crystal & symmetry & system & theory & defect formation energy [eV] \\
\hline
Fe3Ge & Pm-3m & neutral Fe vacancy, Fe-rich & r²SCAN & 1.37 \\
Sr2ScF7 & P21/c & neutral Sr vacancy, site 4e at 0.24 0.06 0.32, Sr-rich & r²SCAN & 14.91 \\